Simulation summary

LiAsSe2 (C2/m), neutral Li vacancy, 32-atom cell, from the pure elements | PBEsol | E_form 2.92 eV
NiAl₂ (P-3m1), neutral Al vacancy, nickel-rich, 27 atoms/cell | LDA (remark: doubtful: it includes the strain energy of another functional's geometry) | E_form 1.39 eV
α-GeSe (Pnma), neutral Ge-on-Se antisite, 32-atom cell, Se-rich | r2SCAN+rVV10 | E_form 2.70 eV
anti-K2NiF4-type Ca₄Sb₂O, neutral O vacancy, 35-atom supercell, referenced to the pure elements | PBEsol | E_form 6.35 eV
rock-salt ScAs (Fm-3m), neutral Cu interstitial defect, scandium-rich, 32 atoms/cell | PBEsol | E_form 0.78 eV
MgZn₂O₃ (P3m1), neutral Mg vacancy (site 1 of 2), 36-atom supercell, referenced to the pure elements | PBEsol | E_form 8.48 eV
ordered Si₀.₅Ge₀.₂₅Sn₀.₂₅ (R3m), neutral Ge-on-Sn antisite, 52-atom supercell, referenced to the pure elements | PBE | E_form -0.36 eV
WGeSi (I4mm), neutral Si-on-Ge antisite, 27-atom supercell, referenced to the pure elements | AM05 (remark: doubtful: it includes the strain energy of another functional's geometry) | E_form -0.68 eV
NaH₂As₃O₉ (P-1), neutral As vacancy (site 1 of 3), 30-atom supercell, referenced to the pure elements | r2SCAN (remark: doubtful: it includes the strain energy of another functional's geometry) | E_form 8.58 eV
WMoCuAl₅ (P4/mmm), neutral Mo-on-Al antisite (next to 8 Al and 4 W), 32-atom supercell, referenced to the pure elements | SevenNet-l3i5 (machine-learned potential) | E_form 1.18 eV
SiSe₂ (Ibam), neutral Se-on-Si antisite, silicon-rich, 36 atoms/cell | LDA (remark: doubtful: it includes the strain energy of another functional's geometry) | E_form 3.09 eV
Ga₂Al₂BP₅ (Cm), neutral P-on-Ga antisite (site 2 of 2), 30-atom supercell, referenced to the pure elements | PBE+D3(BJ) (remark: doubtful: it includes the strain energy of another functional's geometry) | E_form 2.48 eV
Au₂O in the cuprite structure, neutral interstitial Au, gold-rich, 24 atoms/cell | optB88-vdW | E_form 1.44 eV
TaPt₃S₂Se₆ (Pm), neutral S vacancy (next to 3 Pt), 36-atom supercell, referenced to the pure elements | optB88-vdW (remark: doubtful: it includes the strain energy of another functional's geometry) | E_form 1.95 eV
HfSnS₄ (P-3m1), neutral Hf vacancy, 24-atom supercell, referenced to the pure elements | PBE (remark: doubtful: it includes the strain energy of another functional's geometry) | E_form 7.95 eV
Pb3SiGe2C6 (P31m), neutral C vacancy (next to 1 Ge and 3 Pb), 36-atom cell, from the pure elements | MACE-MPA-0 (machine-learned potential) | E_form -1.81 eV